At the PBEsol+DMFT level, WCo₃ (R3̄m, no. 166) shows a max. long-lived d moment (PM state) of 0.243 μB, a largest instantaneous d-shell magnetic moment of 1.464 μB and a quasiparticle mass enhancement of 1.500. According to hybrid DFT (HSE06), CoCuAs (P4/nmm, no. 129) has a magnetic moment per atom of 0.54 μB/atom. At the LDA (VWN) level, ordered Cs₁.₅Li₁.₅As (R3̄m, no. 166) shows a hole effective mass m_h* harmonically averaged over directions of 1.801 mₑ. At the G0W0+BSE level, CsAuS₂O₈ (P1̄, no. 2) shows an E_B of the lowest-lying direct exciton of 2.633 eV, an excitation energy of the lowest-lying bright excitonic state of 4.638 eV and a refractive index at λ = 589 nm from the Bethe–Salpeter equation of 1.716. According to GFN1-xTB (tight binding), CGe13Si2 (P3m1) (-1% biaxial strain in the (0001) plane) has a V/N of 22.3 Å³ per atom. At the hybrid DFT (HSE06) level, Li₁₀Zn₄O₉ (P4₂/nmc, no. 137) (biaxial ε_∥ = +0.5%, (001) plane) shows a calculated smallest direct gap of 4.117 eV, a hole effective mass m_h* harmonically averaged over directions of 1.951 mₑ, an E_strain of 0.291 meV per atom and a mean in-plane normal stress in the tension-positive convention of 0.985 GPa. According to hybrid DFT (HSE06), AgCu₂Al₄ (R3̄m, no. 166) has a density of electronic states g(E) within roughly 0.2 eV on either side of the Fermi level of 0.294 states/eV per atom. At the DFT (PBEsol) level, Ca₂Zn₇Al (P4̄m2, no. 115) (lattice parameters set to Sr₂Zn₇Al values) shows a nearest-neighbor distance averaged over all atoms of 2.679 angstrom and a mean distance d_avg of the 16 nearest atoms from the Ca site of 3.349 angstrom. According to DFT (r2SCAN), PdAgF₄ (C2/m, no. 12) has a V/N of 14.6 Å³ per atom. According to rev-vdW-DF2, rock-salt tin(II) selenide (Fm3̄m, no. 225) has a Debye temperature from elastic constants of 247.2 K. Measurements on SnSe (Pnma) find a Debye temperature of 142 K (300 K, from elastic constants, derived from sound speeds along b, ultrasonic pulse-echo). According to MACE-MPA-0 (machine-learned potential), BaScIrO₆ (P312, no. 149) has a G_H of 24.77 GPa, an E_Hill of 66.69 GPa, a c11 of 134.4 GPa, a c12 of 81.71 GPa, a c13 of 47.34 GPa and a c33 of 76.76 GPa. According to vdW-DF-C09, Li₇TaO₆ (R3, no. 146) (remark: doubtful) has a m_e* of 2.40 mₑ.